Computed values

wurtzite aluminium nitride, Ge atom occupying an Al lattice site neighboring a Sc atom occupying an Al lattice site, charge 0, spin 1/2, about C1 symmetry, nucleus: Al with 4 N at 1.88 to 1.90 Å, 5.23 Å from the atom with the most spin
functional: HSE06
remark: this charge is never the stable one; rough, as it's sensitive to the k-mesh; the isotropic part lacks core polarization
smallest-magnitude principal value of the ²⁷Al hyperfine tensor: 16.6 MHz
²⁷Al principal hyperfine constant Aii (middle in magnitude): 16.6 MHz
principal ²⁷Al hyperfine coupling of largest magnitude: 18.6 MHz

α-aluminium oxide [R-3c], Y atom occupying an Al lattice site neighboring a Zn atom occupying an Al lattice site, charge +1, spin 1, about C1 symmetry, nucleus: Al with 6 O at 1.83 to 2.01 Å, 1.89 Å from the atom with the most spin
functional: HSE06
remark: the isotropic part lacks core polarization
smallest-magnitude principal value of the ²⁷Al hyperfine tensor: -11.5 MHz
²⁷Al principal hyperfine constant Aii (middle in magnitude): -13.0 MHz
principal ²⁷Al hyperfine coupling of largest magnitude: -13.6 MHz